DFT results

| formula | theory | remark | result |
|---|---|---|---|
| delafossite PtCoO2(0001)/fcc copper(111) | r2SCAN+rVV10 | - | work of separation (WoS) 4.94 J/m^2; minimum atom–atom distance between film and substrate 2.39 angstrom; contact potential 0.210 eV |
| fcc platinum(100)/rutile ruthenium dioxide (110) | r2SCAN+rVV10 | - | work of separation (WoS) 2.08 J/m^2; minimum atom–atom distance between film and substrate 1.92 angstrom; contact potential 0.338 eV |
| rutile iridium oxide (100)/cubic barium zirconate (100), coincidence cell 2 | r2SCAN+rVV10 | this method failed a lab check: work of separation | work of separation (WoS) 1.34 J/m^2 |
| rhombohedral aluminum fluoride (01-12)/monoclinic scandium niobate (010) | r2SCAN+rVV10 | - | work of separation (WoS) 1.13 J/m^2; minimum atom–atom distance between film and substrate 1.89 angstrom; interfacial dipole 2.69 eV |